compound; symmetry; system; functional; result
Mg3VS4; Cmmm; neutral vanadium vacancy; DFT-r2SCAN; change of the net moment by a vacancy 1.85 μB
Zr3AlGe2Si3; Fdd2; -; DFT-r2SCAN; volume 17.5 Å³/atom
BaPb3O4; P-62c; -; DFT-HSE06; calculated band gap 2.87 eV
Fe3CoCu2; Pmma; (001) slab; DFT-r2SCAN; work function 4.58 eV
BaCuP; P63/mmc; -; DFT-r2SCAN; volume 23.3 Å³/atom
Ti7N9; P4/mmm; -; DFT-r2SCAN; calculated band gap 0.00 eV
BeAl2O4; Fd-3m; Ag interstitial defect; the study of a defect (r²SCAN, against HSE06's band edges); "defect's formation energy in mid-gap, under the growth that favours it 7.72 eV; mid-gap cost of interstitial Ag from its element 7.72 eV"
PdBi; Pmma; no spin; r²SCAN+rVV10; formation energy -0.23 eV/atom
PaCo4In; F-43m; -; DFT-r2SCAN; "shear modulus 50 GPa; Young's modulus 135 GPa"
Cs2HfO3; Cmcm; (110) slab; r²SCAN+rVV10; ionization potential 3.32 eV
SbTe2; C2/m; H interstitial defect; r²SCAN+rVV10, against HSE06's band edges; "defect's donor level, below the conduction-band bottom 0.42 eV; defect's acceptor level, above the valence-band top 0.13 eV; defect's deepest level, from the nearer band edge 0.13 eV; formation energy of interstitial H⁺ at the valence-band top 1.45 eV"
CaHg2Cl6; P42/mnm; -; DFT-HSE06; calculated band gap 2.82 eV
Sc3ZrC3; I4132; -; DFT-PBEsol; volume 14.6 Å³/atom
Ac2GaN3; P21/c; -; r²SCAN+rVV10; formation energy -1.20 eV/atom
Na7Fe9O18; P-1; (001) surface; r²SCAN+U+rVV10; ionization potential 4.57 eV
Mn4Pd9In3; I4/mmm; -; DFT-r2SCAN; "density 10.00 g/cm³; energy above competing phases 45 meV/atom; cohesive energy 4.08 eV/atom; states at Fermi level 0.31 per eV per atom"